Computed values

| compound | space group | system | method | remark | result |
|---|---|---|---|---|---|
| one Ru atom on free-standing monolayer 1H-MoS2 with one Mo vacancy | - | - | HSE06+rVV10 on r2SCAN+rVV10 geometries | the same calculation in r2SCAN+rVV10 missed its lab check | E_sheet + E_free atom − E_sheet+atom at the most stable site 11.50 eV; saddle-point energy for passing through, measured from the free-atom limit -5.54 eV; energy at the most stable site relative to an adatom on the pristine sheet -9.01 eV; relative energy of the pass-through transition state (zero: adatom on pristine sheet) -3.05 eV |
| one palladium atom on an unsupported 1T-phase HfSe2 monolayer with one selenium vacancy on the upper side | - | - | RPBE on r2SCAN+rVV10 geometries | the same calculation in r2SCAN+rVV10 missed its lab check | E_sheet + E_free atom − E_sheet+atom at the most stable site 3.89 eV; saddle-point energy for passing through, measured from the free-atom limit -2.03 eV; energy at the most stable site relative to an adatom on the pristine sheet -1.42 eV; relative energy of the pass-through transition state (zero: adatom on pristine sheet) 0.44 eV |
| Ir | Fm-3m, No. 225 | H-O pair, with H interstitial and O substituting off-center for Ir,, 108-atom host supercell, solutes separated by 5.18 Å, no host atom adjacent to both, 6 iridium atoms around H and 3 around O | PBEsol on rescaled r2SCAN geometries | not checked against measurements; may include binding to the vacancy beside O | binding energy (positive for attraction) 0.023 eV |
| single Ru adatom on a free-standing pristine 1T-SnS2 monolayer | - | - | r2SCAN+rVV10 | this method missed its lab check; may not be converged | E_sheet + E_free atom − E_sheet+atom at the most stable site 4.72 eV; saddle-point energy for passing through, measured from the free-atom limit -2.90 eV; E_f at the lowest-energy site (μ_Ru = bulk Ru) 1.95 eV; saddle-point energy for Ru permeation through the sheet, relative to bulk Ru 3.77 eV |
| free-standing defect-free H-phase WSe2 monolayer with one Ni adatom, at 4% biaxial tensile strain | - | - | r2SCAN+rVV10 | this method missed its lab check | E_sheet + E_free atom − E_sheet+atom at the most stable site 3.42 eV; saddle-point energy for passing through, measured from the free-atom limit -2.47 eV; E_f at the lowest-energy site (μ_Ni = bulk Ni) 1.43 eV; saddle-point energy for Ni permeation through the sheet, relative to bulk Ni 2.38 eV |
| single Zn atom on freestanding pristine monolayer TaS2 in the 1H phase | - | - | RPBE on rev-vdW-DF2 geometries | the same calculation in r2SCAN+rVV10 missed its lab check | E_sheet + E_free atom − E_sheet+atom at the most stable site 0.26 eV; saddle-point energy for passing through, measured from the free-atom limit 3.29 eV |
| single Ca adatom on a free-standing pristine 1T-PtS2 monolayer | - | - | rev-vdW-DF2 on r2SCAN+rVV10 geometries | the same calculation in r2SCAN+rVV10 missed its lab check | E_sheet + E_free atom − E_sheet+atom at the most stable site 2.81 eV; saddle-point energy for passing through, measured from the free-atom limit 0.27 eV |
| single Al adatom on a free-standing pristine 1T-PtSe2 monolayer | - | - | RPBE on r2SCAN+rVV10 geometries | the same calculation in r2SCAN+rVV10 missed its lab check; may not be converged | E_sheet + E_free atom − E_sheet+atom at the most stable site 3.52 eV; saddle-point energy for passing through, measured from the free-atom limit -1.32 eV |
| one Zn atom on a free-standing graphene membrane with a N-substituted one-ring nanopore (6 C atoms missing, 6 rim atoms replaced by N) | - | - | r2SCAN+rVV10 | this method missed its lab check | E_sheet + E_free atom − E_sheet+atom at the most stable site 1.75 eV; E_f at the lowest-energy site (μ_Zn = bulk Zn) -0.06 eV; energy at the most stable site relative to an adatom on the pristine sheet -1.60 eV |
| one Sn atom on free-standing monolayer 1H-MoS2 with a vacancy of one Mo and all its six S neighbours | - | - | r2SCAN+rVV10 | this method missed its lab check; the empty opening is metastable | E_sheet + E_free atom − E_sheet+atom at the most stable site 7.54 eV; E_f at the lowest-energy site (μ_Sn = bulk Sn) -4.15 eV; energy at the most stable site relative to an adatom on the pristine sheet -6.35 eV |
| Ga adatom on free-standing graphene with a divacancy | - | - | HSE06+rVV10 on r2SCAN+rVV10 geometries | the same calculation in r2SCAN+rVV10 missed its lab check | E_sheet + E_free atom − E_sheet+atom at the most stable site 4.60 eV; saddle-point energy for passing through, measured from the free-atom limit -1.61 eV; energy at the most stable site relative to an adatom on the pristine sheet -3.61 eV; relative energy of the pass-through transition state (zero: adatom on pristine sheet) -0.61 eV |
| one Y atom on free-standing pristine monolayer 1H-NbS2 | - | - | rev-vdW-DF2 | the same calculation in r2SCAN+rVV10 missed its lab check | E_sheet + E_free atom − E_sheet+atom at the most stable site 7.20 eV; saddle-point energy for passing through, measured from the free-atom limit -2.63 eV; E_f at the lowest-energy site (μ_Y = bulk Y) -2.97 eV; saddle-point energy for Y permeation through the sheet, relative to bulk Y 1.60 eV |
| Pd adatom on porous free-standing graphene lacking one six-atom ring, the 6 dangling-bond edge atoms each capped by one F | - | - | rev-vdW-DF2 on r2SCAN+rVV10 geometries | the same calculation in r2SCAN+rVV10 missed its lab check | E_sheet + E_free atom − E_sheet+atom at the most stable site 1.56 eV; saddle-point energy for passing through, measured from the free-atom limit 0.30 eV; energy at the most stable site relative to an adatom on the pristine sheet -0.25 eV; relative energy of the pass-through transition state (zero: adatom on pristine sheet) 1.60 eV |
| single Fe adatom on a free-standing pristine 1T-TiS2 monolayer | - | - | rev-vdW-DF2 on r2SCAN+rVV10 geometries | the same calculation in r2SCAN+rVV10 missed its lab check | E_sheet + E_free atom − E_sheet+atom at the most stable site 4.45 eV; saddle-point energy for passing through, measured from the free-atom limit -2.53 eV |
| single V atom on freestanding h-BN monolayer with a 21.8° tilt grain boundary of pentagon-heptagon (5-7) pairs containing B-B bonds | - | - | r2SCAN+rVV10 | this method missed its lab check | E_sheet + E_free atom − E_sheet+atom at the most stable site 1.27 eV; saddle-point energy for passing through, measured from the free-atom limit 0.96 eV; E_f at the lowest-energy site (μ_V = bulk V) 3.64 eV; saddle-point energy for V permeation through the sheet, relative to bulk V 5.87 eV; energy at the most stable site relative to an adatom on the pristine sheet -0.61 eV; relative energy of the pass-through transition state (zero: adatom on pristine sheet) 1.63 eV |
| single W adatom on a defect-free, free-standing h-BN monolayer | - | - | rev-vdW-DF2 on r2SCAN+rVV10 geometries | the same calculation in r2SCAN+rVV10 missed its lab check | E_sheet + E_free atom − E_sheet+atom at the most stable site 0.35 eV; saddle-point energy for passing through, measured from the free-atom limit 3.18 eV |